PET-OMat-S (machine-learned potential) run on Cd₂HgMgTe₄ (Pm), at 6 GPa finished: cell volume per atom = 30.8 Å3/atom